Computed values

## Fr2VBr6 [Fm-3m]
r²SCAN results
remark: doubtful: the run may have ended in a false, metastable or unconverged electronic or spin state
average DOS within approximately ±0.4 eV of the Fermi level: 0.467 states/eV per atom
spin polarization around the Fermi energy: 98.22 %

## Ba₂ZnAl₇ [P4̄m2, no. 115], neutral point defect Alᵢ, 40-atom cell
r2SCAN+SOC results
average DOS within approximately ±0.4 eV of the Fermi level: 0.272 states/eV per atom

## YPd₉In₂ [P4/mmm, no. 123], neutral point defect V_Pd (site 2 of 4), 24-atom cell, from the pure elements
GGA-PBEsol results
formation energy: 1.2 eV

## Sc₂Ir₃Zn [P3̄m1, no. 164], (101̄0) surface plane, 11.5 Å film
optB86b-vdW results
average DOS within approximately ±0.2 eV of the Fermi level: 0.515 states/eV per atom